First-principles data

Compound	Space group	Theory	Maximum phonon frequency at Γ (simulation cell) [1/cm]
TiSiO4	P321	DFT (PBE)	1153